compound	space group	system	functional	electronic DOS in a window of about ±0.4 eV centered on the Fermi energy [states/eV per atom]
tetragonal NbCs2ClI5	#107	point defect F_{Cl}, sublattice concentration 1/4	r²SCAN+SOC	0.675
MgSc2InN	P4/mmm	neutral In vacancy, 30-atom cell	HSE12s	0.307